{"compound": "AlGe2VO8", "space_group": "Cmmm", "method": "r2SCAN+rVV10", "density [g/cm³]": 5.25, "energy above competing phases [meV/atom]": 34, "cohesive energy [eV/atom]": 5.66}
{"compound": "Al5La3O12", "space_group": "Ia-3d, no. 230", "method": "DFT (r2SCAN)", "density [g/cm³]": 5.18, "energy above competing phases [meV/atom]": 70, "cohesive energy [eV/atom]": 6.66}
{"compound": "C4ScV4", "space_group": "I4/m, no. 87", "method": "DFT (r2SCAN)", "density [g/cm³]": 5.20, "cohesive energy [eV/atom]": 6.57, "states at Fermi level [per eV per atom]": 0.327}
{"compound": "MnO8P2V2", "space_group": "P21/c, no. 14", "method": "r2SCAN+U", "density [g/cm³]": 3.76, "energy above competing phases [meV/atom]": 32}
{"compound": "Ge8MoSbSi7Sn15", "space_group": "P1, no. 1", "method": "DFT (r2SCAN)", "density [g/cm³]": 5.09, "cohesive energy [eV/atom]": 3.59, "states at Fermi level [per eV per atom]": 0.021}
{"compound": "S2Ti", "space_group": "C2/m, no. 12", "method": "r2SCAN+rVV10", "density [g/cm³]": 2.99, "energy above competing phases [meV/atom]": 33, "cohesive energy [eV/atom]": 5.17, "states at Fermi level [per eV per atom]": 0.01, "lab value": "S2Ti (P-3m1): cohesive energy 4.94 eV per atom (heats of formation); S2Ti (hexagonal, P-3m1): density 3.22 g/cm³"}
{"compound": "BiLiO3", "space_group": "R-3, no. 148", "method": "DFT (r2SCAN)", "density [g/cm³]": 7.05, "energy above competing phases [meV/atom]": 47, "cohesive energy [eV/atom]": 3.77}
{"compound": "AlCuMgSe4Zn", "space_group": "I-4, no. 82", "method": "DFT (r2SCAN)", "density [g/cm³]": 4.48, "energy above competing phases [meV/atom]": 8, "cohesive energy [eV/atom]": 3.55}
{"compound": "Hf3Os2AgBi", "space_group": "P4/nmm", "method": "DFT (r2SCAN)", "density [g/cm³]": 14.46, "energy above competing phases [meV/atom]": 59, "cohesive energy [eV/atom]": 6.26, "states at Fermi level [per eV per atom]": 0.57}
{"compound": "Sr12GdBi10Cu12ScS36", "space_group": "Pm", "method": "DFT (r2SCAN)", "density [g/cm³]": 5.46, "cohesive energy [eV/atom]": 4.04}
{"compound": "C8Si2Ti9", "space_group": "P-3m1, no. 164", "method": "DFT (r2SCAN)", "density [g/cm³]": 4.59, "energy above competing phases [meV/atom]": 32, "cohesive energy [eV/atom]": 6.80, "states at Fermi level [per eV per atom]": 0.23}
{"compound": "Pt6ScZr", "space_group": "P63/mmc, no. 194", "method": "DFT (r2SCAN)", "density [g/cm³]": 16.90, "energy above competing phases [meV/atom]": 33, "cohesive energy [eV/atom]": 6.56, "states at Fermi level [per eV per atom]": 0.61}